HISS gives fluorine at the oxygen position (F_O) in wurtzite beryllium monoxide (M_tot = 0 μ_B at q = +1, M_tot = 1 μ_B at q = 0) (remark: one charge is never the lowest (negative U); such values missed their lab check) a vertical optical ionization energy, electron to the conduction band, initial charge state 0 of 4.68 eV and a vertical emission energy for radiative hole capture at charge state 0 of 6.16 eV.